Simulation summary

Ga3Al3P4As2 (space group Cm), neutral gallium vacancy (site 3 of 3), 36-atom supercell by r²SCAN+D3(BJ)-ATM (remark: doubtful: the moment doesn't fit the electron count, so bands are partly filled on this k-mesh) → total spin moment m_s of the cell 1.222 μ_B, highest spin moment of any atom 0.361 μ_B